compound & space group & theory & result \\
\hline
C16H14N4O2 & P-1, triclinic & r2SCAN+rVV10 & C 2p PDOS per atom integrated over occupied states 2.7; occupied C 2p band center relative to the valence band maximum -5.30 eV; H 1s PDOS per atom integrated over occupied states 0.7; occupied H 1s band center relative to the valence band maximum -6.41 eV; O 2p PDOS per atom integrated over occupied states 4.7; occupied O 2p band center relative to the valence band maximum -4.69 eV \\
ordered Zr0.5Ti0.5Sb & P2_1, monoclinic & DFT (r2SCAN) & density of states at the Fermi level 0.49 per eV per atom \\
La8AgZn2 & C2/m, monoclinic & DFT (r2SCAN) & closest La–Zn contact distance 3.02 angstrom; closest La–Ag contact distance 3.18 angstrom \\
Cs2Bi2USe6 & C2/m, monoclinic & r2SCAN+rVV10 shifted to the HSE06 gap & refractive index n for 589 nm light polarised normal to (001) 2.41; refractive index n along [010] at λ = 589 nm 2.72; RI at 589 nm (along a) 2.72 \\
Zn2SiTe4 & I-42m, tetragonal & r2SCAN+rVV10 & m_h* (ab plane) 0.72 m_e; effective mass of holes in the c direction 0.60 m_e \\
Cs2CuAs & Cmcm, orthorhombic & r2SCAN+rVV10 & a-axis hole effective mass 1.0 m_e; effective mass of holes in the c direction 1.5 m_e; b-axis hole effective mass 6.3 m_e \\
LaVNiP2 & I-4m2, tetragonal & DFT (r2SCAN) & ε′(633 nm) 2.1; Im(ε) at 633 nm 18 \\
SrTiF6 & Fm-3m, cubic & DFT (r2SCAN) & ΔE(VB1–VB2) 0.00 eV \\